Pd₂Cu₃Au [Cmmm]
functional: r²SCAN
absorption cross section per particle volume (C_abs/V) for a small sphere immersed in water, 400 to 700 nm: 20 μm²/μm³
absorption cross section per particle volume (C_abs/V) for a small sphere immersed in water, 700 to 1350 nm: 4.8 μm²/μm³